Computed values

* LaCo2Ga2B (No. 123), [100]–[001] shear strain: +3.38%: PBEsol+DMFT largest persistent d-electron local moment in the paramagnet 0.386 μ_B, largest instantaneous d-shell magnetic moment 1.446 μ_B, mass enhancement m*/m 1.555
* Ni3Si (No. 221), +1% strain applied along the [110] axis: HSE lowest ω_opt(Γ) (< 0 if imaginary) 197.5 cm-1